{"compound": "Ba3O9Sb2Sc", "space_group": "P-3m1", "method": "DFT (r2SCAN)", "volume [Å³ per atom]": 14}